Computed values

formula	method	remark	result
single iridium atom on the (110) face of niobium	transition-state theory on RPBE with r2SCAN+rVV10's prefactor	the same calculation in r2SCAN+rVV10 missed its lab check on barriers	per-path rate constant for hopping in the lowest-barrier direction at 25 °C 140 s⁻¹; per-path rate constant for hopping in the lowest-barrier direction at 100 °C 13000 s⁻¹; per-path rate constant for hopping in the lowest-barrier direction at 250 °C 2.4e+06 s⁻¹; per-path rate constant for hopping in the lowest-barrier direction at 400 °C 4.3e+07 s⁻¹
a single V adatom on monolayer 1T-ZrS2	transition-state theory on r2SCAN+rVV10	this method missed its lab check on barriers; may depend on the cell and k-mesh	per-path rate constant for hopping in the lowest-barrier direction at 25 °C 0.041 s⁻¹; per-path rate constant for hopping in the lowest-barrier direction at 100 °C 28 s⁻¹; per-path rate constant for hopping in the lowest-barrier direction at 250 °C 49000 s⁻¹; per-path rate constant for hopping in the lowest-barrier direction at 400 °C 3.1e+06 s⁻¹
single adatom of Co on Mo(110) with one quarter of its top-layer sites taken by Ru	transition-state theory on RPBE with r2SCAN+rVV10's prefactor	not checked against measurements; functionals disagree on its spin; the added element's arrangement is assumed	per-path rate constant for hopping in the lowest-barrier direction at 25 °C 8500 s⁻¹; per-path rate constant for hopping in the lowest-barrier direction at 100 °C 460000 s⁻¹; per-path rate constant for hopping in the lowest-barrier direction at 250 °C 4.3e+07 s⁻¹; per-path rate constant for hopping in the lowest-barrier direction at 400 °C 5.3e+08 s⁻¹
Co/Cu(110) (single adatom, 1.5% biaxial compression)	transition-state theory on r2SCAN+rVV10	not checked against measurements	per-path rate constant for hopping in the lowest-barrier direction at 25 °C 2e+07 s⁻¹; per-path rate constant for hopping in the lowest-barrier direction at 100 °C 2.2e+08 s⁻¹; per-path rate constant for hopping in the lowest-barrier direction at 250 °C 3.4e+09 s⁻¹; per-path rate constant for hopping in the lowest-barrier direction at 400 °C 1.5e+10 s⁻¹
a single Ru adatom on Ta(110) with Ga in a quarter of its top layer	transition-state theory on PBEsol with r2SCAN+rVV10's prefactor	not checked against measurements; the added element's arrangement is assumed	per-path rate constant for hopping in the lowest-barrier direction at 25 °C 8.3e-09 s⁻¹; per-path rate constant for hopping in the lowest-barrier direction at 100 °C 0.00012 s⁻¹; per-path rate constant for hopping in the lowest-barrier direction at 250 °C 6.3 s⁻¹
single Cr atom adsorbed on monolayer MoSe2	transition-state theory on HSE06//r2SCAN+rVV10 with r2SCAN+rVV10's prefactor	the same calculation in r2SCAN+rVV10 missed its lab check on barriers	per-path rate constant for hopping in the lowest-barrier direction at 25 °C 1.4e+10 s⁻¹; per-path rate constant for hopping in the lowest-barrier direction at 100 °C 4.4e+10 s⁻¹; per-path rate constant for hopping in the lowest-barrier direction at 250 °C 1.6e+11 s⁻¹
a single Mo adatom on one layer of pseudomorphic Ru on W(110)	transition-state theory on RPBE with PBEsol's prefactor	not checked against measurements; the clean slab's structure differs between functionals; the added element's arrangement is assumed	per-path rate constant for hopping in the lowest-barrier direction at 25 °C 9.3 s⁻¹; per-path rate constant for hopping in the lowest-barrier direction at 100 °C 2000 s⁻¹; per-path rate constant for hopping in the lowest-barrier direction at 250 °C 920000 s⁻¹; per-path rate constant for hopping in the lowest-barrier direction at 400 °C 2.8e+07 s⁻¹
Cu/Ag(111) (single adatom, 1.5% biaxial compression)	transition-state theory on PBEsol with r2SCAN+rVV10's prefactor	not checked against measurements; only a scale, as the barrier is under 3 kT	per-path rate constant for hopping in the lowest-barrier direction at 100 °C 1.6e+11 s⁻¹; per-path rate constant for hopping in the lowest-barrier direction at 250 °C 3.2e+11 s⁻¹; per-path rate constant for hopping in the lowest-barrier direction at 400 °C 4.9e+11 s⁻¹
single Co adatom on a coherently strained Ag bilayer on a substrate of Pt(111)	transition-state theory on r2SCAN+rVV10 with PBEsol's prefactor	not checked against measurements; the slab's magnetism may be an artefact; the added element's arrangement is assumed; only a scale, as the barrier is under 3 kT	per-path rate constant for hopping in the lowest-barrier direction at 25 °C 5e+11 s⁻¹; per-path rate constant for hopping in the lowest-barrier direction at 100 °C 6.8e+11 s⁻¹; per-path rate constant for hopping in the lowest-barrier direction at 250 °C 9.5e+11 s⁻¹; per-path rate constant for hopping in the lowest-barrier direction at 400 °C 1.1e+12 s⁻¹
adsorbed Ni monomer on Co(0001) stretched biaxially by 3%	transition-state theory on RPBE	not checked against measurements	per-path rate constant for hopping in the lowest-barrier direction at 25 °C 7.1e+09 s⁻¹; per-path rate constant for hopping in the lowest-barrier direction at 100 °C 2.3e+10 s⁻¹; per-path rate constant for hopping in the lowest-barrier direction at 250 °C 9.1e+10 s⁻¹
single aluminum adatom on a bare TiC(100) surface	transition-state theory on rev-vdW-DF2 with r2SCAN+rVV10's prefactor	the same calculation in r2SCAN+rVV10 missed its lab check on barriers	per-path rate constant for hopping in the lowest-barrier direction at 25 °C 72000 s⁻¹; per-path rate constant for hopping in the lowest-barrier direction at 100 °C 2.3e+06 s⁻¹; per-path rate constant for hopping in the lowest-barrier direction at 250 °C 1.2e+08 s⁻¹; per-path rate constant for hopping in the lowest-barrier direction at 400 °C 1.1e+09 s⁻¹
a single Pd adatom on bare monoclinic HfO2(-111)	transition-state theory on r2SCAN+rVV10	this method missed its lab check on barriers	per-path rate constant for hopping in the lowest-barrier direction at 25 °C 75 s⁻¹; per-path rate constant for hopping in the lowest-barrier direction at 100 °C 10000 s⁻¹; per-path rate constant for hopping in the lowest-barrier direction at 250 °C 2.9e+06 s⁻¹; per-path rate constant for hopping in the lowest-barrier direction at 400 °C 6.7e+07 s⁻¹
single P atom adsorbed on monolayer WSe2	transition-state theory on rev-vdW-DF2 with r2SCAN+rVV10's prefactor	the same calculation in r2SCAN+rVV10 missed its lab check on barriers; the search for paths was incomplete; a saddle lies slightly off the traced path; assumes that the spin changes freely along the path	per-path rate constant for hopping in the lowest-barrier direction at 25 °C 4.1e+08 s⁻¹; per-path rate constant for hopping in the lowest-barrier direction at 100 °C 3.7e+09 s⁻¹; per-path rate constant for hopping in the lowest-barrier direction at 250 °C 4.7e+10 s⁻¹; per-path rate constant for hopping in the lowest-barrier direction at 400 °C 1.9e+11 s⁻¹
a single Fe adatom on TiN(111), with a full layer of NH in the places of the next N	transition-state theory on rev-vdW-DF2	the same calculation in r2SCAN+rVV10 missed its lab check on barriers; an idealized termination; the prefactor is assumed, and may be tenfold off	per-path rate constant for hopping in the lowest-barrier direction at 25 °C 1.8e-08 s⁻¹; per-path rate constant for hopping in the lowest-barrier direction at 100 °C 0.00030 s⁻¹; per-path rate constant for hopping in the lowest-barrier direction at 250 °C 22 s⁻¹; per-path rate constant for hopping in the lowest-barrier direction at 400 °C 11000 s⁻¹
isolated H atom adsorbed on the bare (10-10) facet of wurtzite ZnO	transition-state theory on HSE06//r2SCAN+rVV10 with r2SCAN+rVV10's prefactor	the same calculation in r2SCAN+rVV10 missed its lab check on barriers; the program warned about an electronic state	per-path rate constant for hopping in the lowest-barrier direction at 25 °C 1.5e-06 s⁻¹; per-path rate constant for hopping in the lowest-barrier direction at 100 °C 0.0094 s⁻¹; per-path rate constant for hopping in the lowest-barrier direction at 250 °C 210 s⁻¹; per-path rate constant for hopping in the lowest-barrier direction at 400 °C 53000 s⁻¹
a single Pt adatom on bare NiAl(110)	transition-state theory on rev-vdW-DF2 with r2SCAN+rVV10's prefactor	the same calculation in r2SCAN+rVV10 missed its lab check on barriers	per-path rate constant for hopping in the lowest-barrier direction at 25 °C 12000 s⁻¹; per-path rate constant for hopping in the lowest-barrier direction at 100 °C 530000 s⁻¹; per-path rate constant for hopping in the lowest-barrier direction at 250 °C 4.1e+07 s⁻¹; per-path rate constant for hopping in the lowest-barrier direction at 400 °C 4.5e+08 s⁻¹
adsorbed Co monomer on Au(111) stretched biaxially by 1.5%	transition-state theory on PBEsol with r2SCAN+rVV10's prefactor	not checked against measurements	per-path rate constant for hopping in the lowest-barrier direction at 25 °C 3.9e+10 s⁻¹; per-path rate constant for hopping in the lowest-barrier direction at 100 °C 9.3e+10 s⁻¹
single tin adatom on a bare ZrN(100) surface	transition-state theory on rev-vdW-DF2 with r2SCAN+rVV10's prefactor	the same calculation in r2SCAN+rVV10 missed its lab check on barriers; the program warned about an electronic state	per-path rate constant for hopping in the lowest-barrier direction at 25 °C 6.8e-09 s⁻¹; per-path rate constant for hopping in the lowest-barrier direction at 100 °C 0.00010 s⁻¹; per-path rate constant for hopping in the lowest-barrier direction at 250 °C 5.8 s⁻¹; per-path rate constant for hopping in the lowest-barrier direction at 400 °C 2500 s⁻¹
single Hf atom adsorbed on monolayer WS2	transition-state theory on r2SCAN+rVV10	this method missed its lab check on barriers; the adatom is metastable, as it's lower once it enters or rearranges the surface; functionals disagree on its spin	per-path rate constant for hopping in the lowest-barrier direction at 25 °C 5.9 s⁻¹; per-path rate constant for hopping in the lowest-barrier direction at 100 °C 1300 s⁻¹; per-path rate constant for hopping in the lowest-barrier direction at 250 °C 600000 s⁻¹; per-path rate constant for hopping in the lowest-barrier direction at 400 °C 1.8e+07 s⁻¹
a single Si adatom on Zn(0001)	transition-state theory on PBEsol with r2SCAN+rVV10's prefactor	the same calculation in r2SCAN+rVV10 missed its lab check on barriers; only a scale, as the barrier is under 3 kT	per-path rate constant for hopping in the lowest-barrier direction at 400 °C 4.2e+11 s⁻¹
adsorbed Ta monomer on Rh(111) stretched biaxially by 3%	transition-state theory on RPBE with PBEsol's prefactor	not checked against measurements	per-path rate constant for hopping in the lowest-barrier direction at 25 °C 1e+06 s⁻¹; per-path rate constant for hopping in the lowest-barrier direction at 100 °C 1.9e+07 s⁻¹; per-path rate constant for hopping in the lowest-barrier direction at 250 °C 5.5e+08 s⁻¹; per-path rate constant for hopping in the lowest-barrier direction at 400 °C 3.5e+09 s⁻¹